Y3SiN (Cmcm) was studied in r2SCAN meta-GGA, where its cell volume per atom equals 21 Å³/atom.
Within r2SCAN meta-GGA, Ca8N5 (F-43m, #216) is found to have a cell volume per atom of 20 Å³/atom.